Crystal; Space group; Theory; Volume magnetization μ0M [T]
monoclinic TaTi₅O₁₂; C2/m; r²SCAN+U; 0.060